DFT results

* (0001)-oriented hexagonal YV$_{6}$Sn$_{6}$ surface (space group P6/mmm): the study of adsorption in the RPA (on RPBE's orbitals and structures) energy of CO on one atom less that at its best other site, in the RPA 0.49 eV
* La2NiPt (space group Amm2), (001) surface: the study of adsorption in the RPA (on RPBE's orbitals and structures) energy of CO on one atom less that at its best other site, in the RPA 0.11 eV
* Ta2Ni3Ru3 (space group P-6m2), (0001) surface, sites: 2: the study of adsorption in the RPA (on RPBE's orbitals and structures) energy of CO on one atom less that at its best other site, in the RPA 0.30 eV